Simulation summary

According to r2SCAN + SOC, Na$_{2}$HfTe$_{3}$ [C2/m, monoclinic] has a VB spin splitting of 0.00 meV, a k-linear spin-splitting coefficient of the valence band of 0.00 eV Å, a spin-splitting energy ΔE (CB) of 0.00 meV and a conduction-band spin-splitting constant α of 0.00 eV Å.

According to DFT (r2SCAN), Ti$_{2}$CrAl [P4/mmm, tetragonal] has a partial DOS of Ti 3d states at E$_{F}$ per eV and Ti atom of 0.40, a partial DOS of Cr 3d states at E$_{F}$ per eV and Cr atom of 0.59 and a partial DOS of Al 3p states at E$_{F}$ per eV and Al atom of 0.11.

At the r2SCAN+U level, MgMn2F6 [P42/mnm] shows a minimum magnesium–fluorine bond distance d$_{min}$ of 1.99 Å and a minimum manganese–fluorine bond distance d$_{min}$ of 2.10 Å.

According to r2SCAN+rVV10, CsPdNpSe3 [Cmcm] has a Pd-projected spin moment magnitude from a calculation with spin-orbit coupling of 0.26 Bohr magnetons, a Np-projected spin moment magnitude from a calculation with spin-orbit coupling of 2.91 Bohr magnetons and a total spin magnetic moment with spin-orbit coupling of 2.35 μB per formula unit.

According to DFT (r2SCAN), Y$_{5}$Ir$_{3}$ [P6$_{3}$/mcm, hexagonal] has a calculated density of 9.07 g cm⁻³.

At the r2SCAN+rVV10 level, Cs$_{2}$Ac$_{2}$PaSe$_{6}$ [C2/m, monoclinic] shows a n(Pa 5f) per atom summed over filled states of 1.8, a centroid of the occupied Pa 5f PDOS (E$_{VBM}$ = 0) of -0.99 eV, a n(Se 4p) per atom summed over filled states of 4.7 and a centroid of the occupied Se 4p PDOS (E$_{VBM}$ = 0) of -2.80 eV.

At the DFT (r2SCAN) level, Sr$_{2}$Co$_{2}$O$_{5}$ [C2, monoclinic] shows a mean Co spin magnetic moment including the spin polarization it induces of 3.63 Bohr magnetons.

According to r2SCAN+rVV10, C$_{6}$H$_{14}$F$_{4}$N$_{2}$O$_{2}$Zr [P-1, triclinic] has an average Bader volume of N of 11.3 Å^3, an average Bader volume of H of 5.6 Å^3, an average Bader volume of Zr of 9.7 Å^3, an average Bader volume of C of 8.1 Å^3, an average Bader volume of O of 14.8 Å^3 and an average Bader volume of F of 15.8 Å^3.

According to DFT (r2SCAN), MgAl$_{2}$TeO$_{6}$ [C2/c, monoclinic] has a shear modulus of elasticity of 62.1 GPa, a Young modulus of 157 GPa, a Poisson ratio of 0.26, a calculated density of 4.35 g cm⁻³, a modulus of hydrostatic compression of 107 GPa and a Ranganathan–Ostoja-Starzewski anisotropy index of 0.72.

At the DFT (r2SCAN) level, MnPd2Au6 [C2/m] shows a n(Mn 3d) per atom summed over filled states of 5.4, an E$_{F}$-referenced center of mass of the occupied Mn 3d partial DOS of -3.39 eV, a n(Pd 4d) per atom summed over filled states of 9.5, an E$_{F}$-referenced center of mass of the occupied Pd 4d partial DOS of -2.42 eV, a n(Au 5d) per atom summed over filled states of 9.7 and an E$_{F}$-referenced center of mass of the occupied Au 5d partial DOS of -4.37 eV.

At the r2SCAN+rVV10 level, C$_{8}$H$_{16}$CuN$_{6}$O$_{7}$ [P-1, triclinic] shows a computed energy gap of 1.43 eV.

At the r2SCAN+U level, FeScF$_{6}$ [R-3, rhombohedral] shows a C11 of 50.6 GPa, a C12 of -27.7 GPa, a C13 of 15.9 GPa, a C33 of 82.0 GPa, a C44 of 44.1 GPa and a C14 of -22.2 GPa.